Calculated properties

Calculations on Al₄Te₂SeS (P31m, No. 157) with DFT (LDA) yield a calculated bandgap energy of 0.74 eV. With DFT-PBE, we obtain for Al₂ScInN₄ (P3m1, No. 156) (fixed InGaAl₂N₄ cell) a calculated bandgap energy of 1.70 eV. With r2SCAN+rVV10, we obtain for InAuK₂I₆ (P4/mmm, No. 123) a calculated bandgap energy of 0.00 eV. With DFT-PBE, we obtain for AlGa₃B₂N₆ (Cm, No. 8) (under 12 GPa) a calculated bandgap energy of 3.11 eV.